Computed values

Task: estimate the r²SCAN+U+rVV10 result for RbTiVBr6 in #15.
Answer: quadrupole coupling size (Ti) 51.9 MHz, highest NQR line (Ti) 11.1 MHz, field gradient Vzz (V) 0.34 ×10²¹ V/m², field gradient's asymmetry (V) 0.00, quadrupole coupling size (V) 0.432 MHz and highest NQR line (V) 0.093 MHz